DFT-r2SCAN run on a-InGaZnO4 obtained at a quenching rate of 270 K ps⁻¹, O atom (bonded to 1 In and 3 Zn; 3.26 Å from the defect) at an O vacancy (charge +2; the missing O was bonded to 1 In, 1 Ga and 2 Zn; nearest metals In at 2.4 Å, Zn at 2.4 Å, Ga at 2.6 Å, Zn at 3.0 Å and Zn at 3.2 Å) (remark: not checked against measurements; a learned potential made the glass; without the cell's charged background, about 0.2 eV higher per unit of positive charge; with the core hole its sign may differ) finished: initial-state O 1s binding-energy shift (relative to its element's mean in the defect-free film) = 0.06 eV, initial-state O 1s binding-energy shift (relative to the same atom without the defect) = -0.25 eV